First-principles data

1. ZrVSn in P4/nmm, No. 129: PBEsol (remark: without LO-TO splitting) highest zone-center phonon frequency 298 cm-1
2. Al₃NPAs in Imm2, No. 44, -1% [010] uniaxial strain: PBEsol (remark: without LO-TO splitting) highest zone-center phonon frequency 512 cm-1
3. Cu₂Al₃ in P-3m1, No. 164, sheared by +3.6% between the [11-20] and [0001] axes: LDA (remark: without LO-TO splitting) highest zone-center phonon frequency 360 cm-1
4. Al5P2As2Bi in R3m, -1.5% biaxial strain in the (0001) plane: PET-OMAD-S (machine-learned potential) (remark: without LO-TO splitting) highest zone-center phonon frequency 439 cm-1
5. K2HfH6 in P-62m, +1.5% biaxial strain in the (0001) plane: r2SCAN (remark: without LO-TO splitting) highest zone-center phonon frequency 1399 cm-1
6. Ba₄CuZn in P4/mmm, No. 123: PET-OMat-S (machine-learned potential) (remark: without LO-TO splitting) highest zone-center phonon frequency 98 cm-1
7. BaPb₂F₆ in Immm, No. 71, pressurized to 7.5 GPa: r2SCAN (remark: without LO-TO splitting) highest zone-center phonon frequency 352 cm-1
8. SrLiSb in P-6m2: r2SCAN (remark: without LO-TO splitting) highest zone-center phonon frequency 382 cm-1
9. Hf₂TaInC in P4/mmm, No. 123: SG4 (remark: without LO-TO splitting) highest zone-center phonon frequency 691 cm-1
10. cesium auride oxide (Cs₃AuO) in Pm-3m, No. 221: PBEsol (remark: without LO-TO splitting) highest zone-center phonon frequency 98 cm-1
11. GaSbNP in P3m1: HISS (remark: without LO-TO splitting) highest zone-center phonon frequency 631 cm-1
12. Ti₂Se₃ in R-3c, No. 167, (0001) biaxial strain, ε∥ = +1%, ε⊥ = 0: PBEsol (remark: without LO-TO splitting) highest zone-center phonon frequency 304 cm-1